Simulation summary

EDIP (force field) gives SiC (P3m1) (+2% uniaxial strain along [0001]) a strain energy per atom of 5.204 meV atom⁻¹ and a uniaxial normal stress (compression negative) of 8.063 GPa.
SCAN gives rhombohedral K2CaC2O6 (#166) (remark: doubtful) a hole effective mass mh* harmonically averaged over directions of 2.271 m0.
GFN1-xTB (tight binding) gives monoclinic Ti3CN2 (#11) (biaxial ε∥ = -1%, (001) plane) a V/N of 9.3 Å³/atom.
PBEsol gives Zn2InAlO5 (P63/mmc) (-1% biaxial strain in the (0001) plane) a strain energy per atom of 1.995 meV atom⁻¹ and a mean biaxial stress (tension positive) of -2.882 GPa.
PBE+D3(BJ) predicts that W4S5Te3 (Pm) (at 1 GPa) (remark: doubtful: the gap is so narrow that the bands may be inverted) has a CBM effective mass of 0.42 m0.
MACE-MPA-0 (machine-learned potential) predicts that tetragonal NbMoC (#129) has a lowest Γ-point phonon frequency excluding acoustic modes (imaginary reported as negative) of 125.9 cm^-1.
r²SCAN predicts that rhombohedral Mg2GeSiO6 (#146) has a V/N of 9.2 Å³/atom.
WC gives In2GaAlN4 (Pm) (+3% biaxial strain in the (010) plane, other dimensions held) a computed minimum direct band gap of 0.415 eV.
PBEsol predicts that rhombohedral lanthanum aluminate (#167) (under uniaxial strain of +1% in the [0001] direction) has a strain energy per atom of 1.133 meV atom⁻¹ and a uniaxial normal stress (compression negative) of 3.601 GPa.
PBE gives CrPdCuAs (I41/amd) an E_f of -0.12 eV per atom.
PBEsol gives tetragonal Sr2TiPbO6 (#87) a V/N of 13.2 Å³/atom.
B3LYP gives rhombohedral ScBiAl2O6 (#146) (under uniaxial strain of +1.6% in the [1-100] direction) a computed bandgap of 4.59 eV.
r²SCAN+rVV10 predicts that Ca2SnPBr3 (P4/mmm) has a mean density of states in a window of roughly ±0.2 eV centred on EF of 0.078 states/eV per atom.
revTPSS gives rhombohedral AgGaOTe (#160) a mean density of states in a window of roughly ±0.2 eV centred on EF of 0.307 states/eV per atom.
LDA gives MgGeO3 (R-3) (on the lattice of MgSiO3) a hole effective mass mh* harmonically averaged over directions of 1.450 m0.
Experimentally, GeO2 (rutile, P42/mnm) has a band gap of 4.68 eV. PBEsol predicts that ideal β-cristobalite germanium dioxide (#227) has a computed minimum direct band gap of 2.864 eV.
TPSS predicts that tetragonal ordered AlAs0.5Sb0.5 (#115) has a V/N of 26.4 Å³/atom.
PBE predicts that cubic perovskite yttrium orthoaluminate has an elastic modulus C44 of 144.8 GPa.
MACE-MPA-0 (machine-learned potential) predicts that monoclinic Mn3Co2Ni7 (#10) has a G_VRH of 99.61 GPa, a Young's modulus (Voigt–Reuss–Hill average) of 253.6 GPa, a VRH Poisson's ratio of 0.273, a polycrystalline longitudinal sound velocity of 6.163 km s⁻¹, a speed of sound (shear waves, polycrystal) of 3.445 km s⁻¹ and a Debye temperature from elastic constants of 506.8 K.
r²SCAN predicts that ScTaO4 (P-4m2) has an E_f of -3.34 eV per atom.
LDA gives trigonal YScInN3 (#156) a computed bandgap of 1.09 eV.
SevenNet-l3i5 (machine-learned potential) gives monoclinic La3AlO6 (#6) a lowest Γ-point phonon frequency excluding acoustic modes (imaginary reported as negative) of 80.26 cm^-1.
PBEsol predicts that tetragonal Hf4SnGeSi2O16 (#115) (under uniaxial strain of -0.8% in the [001] direction) has a lattice constant a of 6.660 Å, a cell parameter along the c axis of 6.190 Å, a mass density of 7.362 g/cm3, an average nearest-neighbor distance of 1.794 Å, a shortest center-to-vertex distance in the O coordination polyhedron of 1.641 Å and a maximum distance from O to its first-shell neighbors of 2.366 Å.
PBE gives tetragonal CaSrSn2O6 (#121) (remark: doubtful) a hole effective mass mh* harmonically averaged over directions of 1.655 m0.